Relaxed structures from a DFT study of La on Hf's site next to Sc on Hf's site in HfO2 (P21/c)

They can include metastable forms, forms that only their symmetry keeps from distorting, and reference structures, such as a clean host or a free molecule. Many lattices were held, and may come from another functional. Learned potentials proposed many of the starting structures, and made any amorphous part.

A supercell with the defect (46 Hf, 1 La, 96 O and 1 Sc atoms, charge -1, net moment 1 μB), relaxed in HSE06:
144
Lattice="-4.2489 10.3633 -5.2169 4.2489 10.3633 5.2169 11.0918 -5.1816 -5.2374" pbc="T T T"
La 7.909 5.249 -9
O 6.126 6.549 -7.888
O 6.542 3.718 -7.695
O 6.675 9.035 -7.741
O 8.465 0.864 -7.042
O 3.346 6.027 -7.032
O 8.46 11.24 -7.044
O 8.555 6.052 -6.87
Hf 5.082 4.964 -6.766
Hf 5.085 10.128 -6.769
Hf 7.288 2.349 -6.303
Hf 7.298 7.536 -6.31
Hf 2.197 7.561 -6.315
O 9.011 -1.706 -6.042
O 3.906 3.45 -6.03
O 9.014 3.453 -6.036
O 3.926 8.618 -6.048
O 9.019 8.649 -6.029
O -1.296 8.704 -6.009
O 10.816 -3.878 -5.448
O 0.668 6.381 -5.373
O 10.803 11.573 -5.359
O 5.73 1.247 -5.339
O 10.839 1.264 -5.343
O 5.733 6.424 -5.319
O 10.889 6.469 -5.287
O 0.606 11.622 -5.333
O 5.705 11.604 -5.345
O 1.134 9.096 -5.15
O 6.218 3.924 -5.109
O 6.214 9.101 -5.126
O -2.148 12.285 -4.454
O 8.031 1.718 -4.407
O 2.931 6.912 -4.422
O 8.019 6.941 -4.378
O 2.909 12.088 -4.429
O 7.998 12.071 -4.434
Sc -0.44 7.808 -4.284
Hf 9.792 -2.405 -4.158
Hf 9.704 13.129 -4.167
Hf 4.636 13.157 -4.155
Hf 4.65 2.809 -4.146
Hf 9.744 2.802 -4.136
Hf 4.641 7.991 -4.149
Hf 9.752 8.001 -4.136
Hf -0.431 13.219 -4.148
Hf 6.87 0.198 -3.695
Hf 11.98 0.211 -3.709
Hf 1.768 5.398 -3.699
Hf 6.865 5.402 -3.706
Hf 11.988 5.418 -3.682
Hf 1.714 10.582 -3.719
Hf 6.846 10.564 -3.704
Hf 11.971 10.579 -3.724
Hf 6.871 15.759 -3.709
O 8.597 -0.885 -3.432
O 3.496 4.333 -3.44
O 8.59 4.333 -3.439
O 3.462 9.506 -3.439
O 8.577 9.502 -3.424
O 3.481 14.681 -3.441
O 8.576 14.676 -3.44
O -1.091 9.467 -3.294
O 10.393 11.639 -2.752
O 5.304 1.331 -2.728
O 10.401 1.33 -2.741
O 0.232 6.523 -2.705
O 5.308 6.531 -2.729
O 10.399 6.517 -2.721
O 5.296 11.696 -2.739
O 0.206 11.766 -2.69
O 5.302 16.882 -2.744
O 5.781 -1.343 -2.521
O 5.794 3.844 -2.514
O 10.868 3.846 -2.504
O 0.674 3.862 -2.512
O 5.77 9.031 -2.515
O 10.888 9.015 -2.513
O 5.784 14.198 -2.513
O 0.691 14.256 -2.491
O 0.78 9.14 -2.377
O 7.605 0.843 -1.811
O 2.489 0.868 -1.796
O 7.59 6.032 -1.794
O 2.527 6.061 -1.816
O 12.714 6.064 -1.83
O 7.6 11.223 -1.816
O 2.507 11.256 -1.825
O 2.52 16.418 -1.814
Hf 4.234 15.315 -1.554
Hf 4.209 -0.238 -1.515
Hf -0.902 4.976 -1.535
Hf 4.248 4.981 -1.546
Hf 9.319 4.97 -1.533
Hf 9.326 10.149 -1.547
Hf 4.198 10.158 -1.549
Hf -0.913 15.326 -1.526
Hf -0.847 10.18 -1.363
Hf 1.346 2.412 -1.105
Hf 6.436 2.364 -1.103
Hf 11.514 2.373 -1.107
Hf 1.331 7.513 -1.073
Hf 6.435 7.565 -1.095
Hf 11.551 7.568 -1.089
Hf 6.441 12.736 -1.091
Hf 1.34 12.763 -1.088
Hf 1.293 17.909 -1.107
O 3.09 3.493 -0.863
O 8.16 3.433 -0.84
O 13.161 3.495 -0.824
O 8.155 8.635 -0.822
O 3.027 8.652 -0.812
O 3.06 13.827 -0.819
O 9.983 6.439 -0.124
O 4.872 6.451 -0.117
O 4.876 11.616 -0.135
O 0.094 19.324 -0.04
O 5.388 3.947 0.093
O 10.434 3.925 0.104
O 0.236 3.95 0.096
O 5.348 9.112 0.087
O 10.461 9.106 0.095
O 0.246 14.278 0.116
O 5.365 14.272 0.105
O 0.23 9.107 0.169
O 2.066 6.901 0.792
O 7.175 6.919 0.796
O 12.296 6.903 0.787
O 2.092 12.08 0.798
O 7.181 12.086 0.8
O 1.982 17.3 0.797
Hf 3.789 7.997 1.066
Hf 8.897 7.989 1.069
Hf 3.797 13.171 1.075
Hf 6.013 5.411 1.523
Hf 6.003 10.578 1.517
O 2.641 4.37 1.787
O 2.594 9.485 1.804
O 7.726 9.491 1.803
O 2.62 14.691 1.789
O 4.44 6.535 2.488
O 4.45 11.702 2.457
O 4.917 9.04 2.672
Hf 3.332 10.138 3.673
